Formula; Space group; Case; Functional; Remark; ¹⁷⁷Hf principal hyperfine coupling constant (smallest in magnitude) [MHz]; Principal component of A(¹⁷⁷Hf) with the second-largest magnitude [MHz]; Largest-magnitude principal value of the ¹⁷⁷Hf hyperfine tensor [MHz]
monoclinic hafnium(IV) oxide; No. 14; Mg-Sc pair (MgHf–ScHf), charge 0, spin 1/2, about C1 symmetry, nucleus: Hf with 7 O at 2.05 to 2.31 Å, 3.12 Å from the atom with the most spin; HSE06; the isotropic part lacks core polarization; -6.85; -7.58; -7.98